DFT results

Nb9O18I10 (C2/m), no spin | r2SCAN+rVV10 | bulk modulus B_0: 22 GPa